{"formula": "HfZrO4", "sg": "P21", "case": "interstitial Ar, an ordered alloy", "xc": "DD-RSH-CAM", "remark": "this charge state isn't settled", "distance from the Ar atom to its nearest neighbour, Hf (charge +4) [Å]": 2.47, "distance from the Ar atom to its nearest neighbour, O (charge 0) [Å]": 2.41, "distance from the Ar atom to its nearest neighbour, O (charge -2) [Å]": 2.41, "distance from the Ar atom to its nearest neighbour, O (charge -4) [Å]": 2.42}